2H-WS₂ (space group P63/mmc) with Ru replacing 4.17% of the W atoms (7.7×10²⁰ cm⁻³) (bulk layered crystal, periodic neutral dopants, undoped r2SCAN+rVV10 lattice, site symmetry mm2, no SOC) was studied in TASK on r2SCAN+rVV10 geometries (remark: not checked against measurements; another form is close in energy, and other methods may prefer it; the valence band edge is ill-defined), where its theoretical band center of the lowest impurity band in the band gap, measured from the valence band maximum equals 0.32 eV, its theoretical lowest in-gap impurity band, lower edge relative to the valence band maximum equals 0.24 eV, its theoretical top of the lowest impurity band in the gap above the valence band edge equals 0.38 eV, its occupation of the lowest impurity band in the band gap equals 100 %, its share on Ru of the lowest impurity band in the gap equals 23 % and its Ru-neighbor share of the lowest in-gap impurity band equals 13 %.
Be migration by the vacancy mechanism in PtAl2 (Fm-3m) (on Al's site, paired with a vacancy of Al) was studied in DFT-r2SCAN (remark: not checked against measurements; activation energies built on it missed their lab check), where its migration energy for three-dimensional diffusion equals 0.94 eV and its maximum saddle-point energy of the dopant-moving jumps, with the lowest dopant–vacancy pair as zero equals 0.84 eV.
The Zr–Ga complex (ZrSi–GaSi) in alpha-quartz SiO₂ (P3₂21) (N↑ − N↓ equivalent to 2 μB at q = +1 and 1 μB at q = 0, higher-lying local minimum at q = 0) was studied in DD-r2SCAN (remark: it has rearranged away from the named sites; the same atoms are lower as another defect), where its mass-weighted displacement ΔQ between charge states +1 and 0 equals 14.02 amu^½ Å and its largest atom displacement on changing charge state, +1/0 equals 1.25 Å.
The H–Ti complex (Hᵢ–Ti_Hf) in hafnon (HfSiO₄) (charge 0, C1 symmetry, local vibrational mode: the highest of 3, mainly a stretch of O-H) was studied in DFT-r2SCAN (remark: the neighbours' giving way would lower it by roughly 2%), where its anharmonic fundamental wavenumber without mode coupling equals 3173 cm-1, its anharmonic wavenumber of the first overtone equals 6099 cm-1, its anharmonic v = 0 → 1 transition wavenumber on deuteration (H → D) equals 2356 cm-1, its anharmonic H/D frequency ratio equals 1.347 and its relative anharmonic shift from the harmonic wavenumber equals -6.7 %.
Within HSE06-D3(BJ)//r2SCAN+rVV10, the etch step CCl4(g) → CCl3 (near the surface, with no covalent bond to it) + Cl (on 1 Sn), where the CCl3 is held as a cation (CCl4 breaking its C-Cl bond) on SnO₂(110) (rutile, P4_2/mnm, clean surface) (in-plane cell area of 1.29 nm²) (remark: sensitive to the slab's thickness) is found to have a theoretical pre-reaction bandgap of the thin slab with surface states of 2.37 eV, an energy of the highest occupied state of the initial slab, referenced to vacuum of -8.66 eV, an energy of the lowest unoccupied state of the initial slab, referenced to vacuum of -6.29 eV and a theoretical thin-slab band gap including surface states at the transition state of 2.10 eV.
Within LAK on r2SCAN geometries, zinc-doped 4H-SiC (P6_3mc) containing 1.3×10²¹ cm⁻³ of substitutional Zn_Si (2.78% of that sublattice) (periodic neutral impurity centers of 3m symmetry, hexagonal site with a first shell of 4 C, pristine r2SCAN lattice vectors, non-SOC calculation) (remark: not checked against measurements; another form is close in energy, and other methods may prefer it; one dopant per cell can't show mixed charge states) is found to have a ratio of free-carrier concentration in the host bands to dopant concentration of 0.00.
Within DD-r2SCAN, the S–O complex (SN–ON) in Al1 N1 (ground-state structure at each charge state q) (remark: the pair may not be bound; its two charges lie on unlike sites or axes; not checked against measurements) is found to have a (+2/0) transition level above the valence band of 4.94 eV, a ∂(ε(+2/0) − E_VBM)/∂P of 17 meV/GPa and a pressure coefficient of E_C − ε(+2/0) of 27 meV/GPa.
A Te atom occupying an O lattice site (TeO) in bixbyite In₂O₃ (N↑ − N↓ equivalent to 1 μB at q = +3 and 0 μB at q = +2, higher-lying local minimum at q = +2) was studied in DD-r2SCAN (remark: it has rearranged away from the named sites; one charge is never the lowest (negative U); the host also self-traps holes; such values missed their lab check), where its vertical emission energy for radiative capture of a hole by the defect in charge state +2 equals 1.00 eV and its vertical absorption energy for exciting a valence band electron to the defect at charge +3 equals 3.22 eV.
A Ga atom (bonded to 5 O at 1.84 to 2.09 Å) in amorphous Ga-Zn oxide (Ga:Zn = 5:1) (defect-free, quenched sample 8) was studied in LAK on r2SCAN geometries (remark: such values missed their lab check; a learned potential made the glass), where its ⁷¹Ga quadrupolar coupling constant C_Q equals -15.4 MHz.
Within r2SCAN+rVV10, an MFM capacitor at 0 V (ferroelectric: Pca21 Hf₀.₅Zr₀.₅O₂ (111), both electrodes: Ir (111)) (6 cation planes thick, ordered alloy, fcc Ir strained to fit the film, abrupt single-domain model, polarization counted from cubic fluorite, with 1/2 O removed and 1/2 F added for each outermost cation at its top interface, polarized away from the top interface, at the interface that the polarization points away from) (remark: not checked against measurements) is found to have a number of contacts per unit area between film Zr and electrode Ir atoms of 13.3 per nm², a minimum distance between Zr in the film and Ir in the electrode of 2.85 Å, a ⟨d⟩ of Zr(film)–Ir(electrode) contacts of 3.40 Å, a number of contacts per unit area between film Hf and electrode Ir atoms of 15.5 per nm², a minimum distance between Hf in the film and Ir in the electrode of 2.91 Å and a ⟨d⟩ of Hf(film)–Ir(electrode) contacts of 3.46 Å.
Within HSE06 on r2SCAN geometries, ZnO (P63mc) with Mo on 6.25% of the Zn sites (2.6×10²¹ cm⁻³) (periodic array of neutral dopants, at the undoped r2SCAN lattice, site symmetry m, no spin-orbit coupling) (remark: this method missed its lab check; another form is close in energy, and other methods may prefer it) is found to have a theoretical carrier-induced bandgap shift at matched electron density (undoped host, uniform neutralising background) of -0.273 eV, an absorption-edge blueshift for the pristine host with as many added electrons and a uniform compensating background of 1.819 eV, an optical effective mass for the same electron doping modelled by a uniform neutralising background instead of dopants of 0.531 m0 and an intraband plasma frequency of the pure host at equal electron doping with a homogeneous neutralizing background of 2.62 eV.
The reaction HF(g) → F(surface) + 1/2 H2(g) on F-passivated Si(111) slab, one F per top Si atom, with 6.9 F per square nanometre adsorbed on it (cell area 1.15 nm²) was studied in rev-vdW-DF2//r2SCAN+rVV10 (remark: r2SCAN+rVV10 missed its lab check on metals; a rebuilt layer, which a real surface needn't reach), where its average reaction energy from zero to this coverage equals -1.02 eV.